Simulation summary

Formula & Symmetry & System & Functional & Remark & Result \\
\hline
Hf2Ta2Se7Te & Pm & neutral Ta interstitial, 24-atom cell & r²SCAN+D3(BJ) & - & density of states within about 0.4 eV of the Fermi level 0.331 states/eV per atom \\
KAs2 & No. 12 & - & r2SCAN meta-GGA & - & hole mass (harmonic mean over directions) 0.522 m_e \\
full-Heusler HfNi2Sn (1 1 0) surface & - & 6.6 Å film & r2SCAN meta-GGA & - & density of states within about 0.2 eV of the Fermi level 0.720 states/eV per atom \\
Sc4NS & No. 12 & - & PET-OMat-S (machine-learned potential) & - & lowest optical phonon at the zone centre (negative if imaginary) 156.1 cm⁻¹ \\
Al6PAs5 & No. 21 & Vac_As^0 (site 3 of 3), 48-atom cell & DFT-LDA & doubtful & net spin moment of the cell 0.477 μB; largest spin moment on one atom 0.016 μB \\
ScTi2Al4 & No. 139 & Al_Ti^0, 28-atom cell & r2SCAN meta-GGA & - & mean outward shift of the defect site's first shell of neighbours 0.011 Å; largest shift of a host atom 0.052 Å \\
CaAuP & P63/mmc & (11-20) surface, 4.2 Å film & HSE06 hybrid DFT & - & theoretical band gap 1.26 eV \\
ScHfNi & - & slab model of the (001) surface, about 8 Å thick (on the ordered crystal's own axes), with Lu for the outermost Sc & DFT (PBEsol) & doubtful: the average over energy may be far from the value at the Fermi level itself, and can even change the other way & density of states within about 0.2 eV of the Fermi level 1.147 states/eV per atom \\
Y3LuS3O4 & No. 38 & - & r2SCAN meta-GGA & - & density 5.452 g/cm³; mean distance to the nearest neighbour 2.258 Å; lattice constant a 8.155 Å; lattice constant b 3.753 Å; lattice constant c 11.98 Å; mean distance from Y to its 4 nearest neighbours 2.254 Å \\
Ir4Rh & No. 12 & Ag_Rh, 1 in 6 & optPBE-vdW & doubtful: it includes the strain energy of another functional's geometry & substitution energy 1.45 eV \\
TiSn2Pt2Se10 & No. 156 & - & HSE06 hybrid DFT & - & theoretical gap between filled and empty levels 0.043 eV \\
Zr4CuAs & No. 124 & - & DFT (PBEsol) & - & energy of formation -0.54 eV/atom \\
TiAlMo12 & P2/m & - & MACE-MPA-0 (machine-learned potential) & - & shear modulus (Hill average) 104.7 GPa; Young's modulus (Hill average) 278.0 GPa; highest zone-centre vibration of the computed cell 303.0 cm⁻¹; energy of mixing from TiMo6 and AlMo6 in the R-3m structure -1.251 meV/atom; Poisson's ratio (Hill average) 0.328; longitudinal speed of sound in a polycrystal 6.630 km/s \\
RhNi4 (1 1 0) surface & No. 87 & 11.9 Å film & r²SCAN+rVV10 & doubtful: it includes the strain energy of another functional's geometry & surface energy 2.94 J/m2 \\
Ta2Se & P4/nmm & Pb substituting for Ta (13-fold site), 1 in 16 & HSE06 hybrid DFT & - & density of states within about 0.4 eV of the Fermi level 0.365 states/eV per atom \\
Nb2VSe4 & C2/m & (010) surface, 6.9 Å film & HSE06 hybrid DFT & not the ground state; doubtful: it includes the strain energy of another functional's geometry & surface energy 0.84 J/m2 \\
CuC3NH4I & - & neutral N-on-C antisite (next to 1 H) in a sheet, 40-atom cell & r2SCAN meta-GGA & doubtful & ionization energy 4.28 eV \\
La6RhZn2 & No. 189 & - & TM & - & density of states within about 0.4 eV of the Fermi level 1.279 states/eV per atom \\
MoMnCo2 & No. 123 & Vac_Mn^0, 32-atom cell & PBEsol+DMFT & - & largest lasting moment of a d shell in the paramagnet 1.351 μB; largest instantaneous moment of a d shell 2.416 μB \\
Pt3Cu4 & No. 139 & - & DFT (PBEsol) & - & bulk modulus 214 GPa \\
Ti3Sn & Pm-3m & Na substituting for Sn, 1 in 8 & r²SCAN-L & doubtful: it includes the strain energy of another functional's geometry & substitution energy 3.46 eV \\
TiWPt2Si4 & No. 123 & Vac_Pt^0 (next to 2 Pt, 8 Si and 4 W), 32-atom cell & HSE06 hybrid DFT & - & density of states within about 0.4 eV of the Fermi level 0.403 states/eV per atom \\
Ca3PbH2 (1 1 0) surface & No. 63 & 13.9 Å film & r2SCAN meta-GGA & - & distance between the film's outermost nuclei 12.77 Å; shortest distance between two atoms 2.183 Å \\
WZnAl2 & I-4m2 & (100) surface, 3.7 Å film & DFT-LDA & - & density of states within about 0.2 eV of the Fermi level 0.741 states/eV per atom \\
scheelite ZrGeO4 & - & Re_Ge, 1 in 8 & r²SCAN+D3(BJ) & - & substitution energy 3.14 eV \\
Nb4W2RuCu & No. 166 & - & BEEF-vdW & - & density of states within about 0.4 eV of the Fermi level 0.619 states/eV per atom \\
ZrSHCl & No. 160 & Vac_Cl^0, 28-atom cell, from the pure elements & PET-OMat-S (machine-learned potential) & doubtful: it includes the strain energy of another functional's geometry & defect formation energy 3.34 eV \\
alpha-PbO2-type SnO2 & - & Li_Sn, 1 in 16 & HSE06 hybrid DFT & - & substitution energy 6.83 eV \\
Y6Al2C & - & slab model of the (111) surface, about 11 Å thick (on the ordered crystal's own axes), with In for the outermost Al & HSE06 hybrid DFT & - & work function 3.56 eV \\
L12 AuCu3 & Pm-3m & V substituting for Cu, 1 in 24 & DFT (PBEsol) & - & substitution energy 0.75 eV \\
Sc3FeC4 (0 1 0) surface & No. 71 & 6.5 Å film & DFT (PBEsol) & - & surface energy 2.69 J/m2 \\
NiPd3Ti4 & No. 8 & - & MACE-MPA-0 (machine-learned potential) & doubtful: the cell and its end members may not have kept one structure & energy of mixing from NiTi and PdTi in the P21/m structure 25.19 meV/atom \\